First-principles data

Q: What does scalar-relativistic LDA give for an isolated Ga⁰–Lu⁰ atom pair (zero of energy at infinitely separated atoms, lowest electronic state obtained) (remark: not checked against measurements)?
A: The V(r = 0.8 Å) is 434.7 eV, the V(r = 0.9 Å) is 261.7 eV, the V(r = 1 Å) is 162.4 eV, the V(r = 1.1 Å) is 102.5 eV, the V(r = 1.2 Å) is 65.31 eV and the V(r = 1.3 Å) is 41.99 eV.

Task: estimate the scalar-relativistic MP2 result for an isolated pair of neutral Al and Ge atoms (lowest electronic state found, relative to the separate atoms) (remark: not checked against measurements).
Answer: V(r = 0.5 Å) 828.8 eV, V(r = 0.6 Å) 485.6 eV, V(r = 0.7 Å) 281.3 eV, V(r = 0.8 Å) 165.7 eV, V(r = 0.9 Å) 101.9 eV and V(r = 1 Å) 65.53 eV

Q: What does scalar-relativistic r²SCAN give for an isolated Ca⁰–Sc⁰ atom pair (zero of energy at infinitely separated atoms, lowest electronic state obtained) (remark: not checked against measurements)?
A: The V(r = 1.8 Å) is 3.665 eV, the V(r = 2 Å) is 1.684 eV, the V(r = 2.2 Å) is 0.686 eV, the V(r = 2.4 Å) is 0.188 eV, the V(r = 2.6 Å) is -0.310 eV and the V(r = 2.8 Å) is -0.574 eV.

Task: estimate the scalar-relativistic r²SCAN result for an isolated Ag⁰–Lu⁰ atom pair (zero of energy at infinitely separated atoms, lowest electronic state obtained) (remark: not checked against measurements).
Answer: V(r = 1.5 Å) 23.89 eV, V(r = 1.6 Å) 15.12 eV, V(r = 1.8 Å) 5.590 eV, V(r = 2 Å) 1.303 eV, V(r = 2.2 Å) -0.663 eV and V(r = 2.4 Å) -1.539 eV